With PBEsol at r2SCAN's lattice, we obtain for Sc(Si)–O(i) in 4H-SiC (4H polytype, charge 0, Cs symmetry, local vibrational mode: the highest of 2, mainly a stretch of C-O) a harm. freq. of 1212 cm-1.